Simulation summary

| Compound | Space group | System | Theory | Remark | Result | experiment |
|---|---|---|---|---|---|---|
| ordered In₀.₇₅Al₀.₂₅As | R3m | uniaxial strain ∥ [112̄0]: +1.6% | HSE12s | - | average volume per atom 27.1 Å3/atom | - |
| BaSnBiTaO₆ | Cm | - | DFT (PBEsol) | - | ε_s 38.7 | - |
| ordered Sn₀.₂₅Ge₀.₁₂₅Si₀.₆₂₅ | P4̄2m | - | TM | - | calculated smallest direct gap 0.316 eV | - |
| MgZn₂Se₃ | Cmc2₁ | in the unit cell of MgZn₂S₃ | HSE06 hybrid DFT | - | calculated smallest direct gap 3.622 eV | - |
| Ga₄AlN₃Sb₂ | R3m | - | r2SCAN+SOC | - | calculated band gap 0.00 eV | - |
| MnFe₂Pt | I4/mmm | - | MACE-MPA-0 (machine-learned potential) | not the ground state; doubtful: it relaxed to a cell whose proportions differ from the given one's by over 8% | average volume per atom 13.0 Å3/atom | - |
| stannite-type Cu₂HgSnSe₄ | - | - | DFT (PBEsol) | - | formation energy from the elements -0.26 eV/atom | - |
| GeSe₂ | I4̄2d | +3% equibiaxial strain in (110), other strain components zero | DFT (PBEsol) | - | calculated band gap 1.55 eV | unstrained GeSe2 (amorphous): optical gap = 2.2 eV (optical absorption) |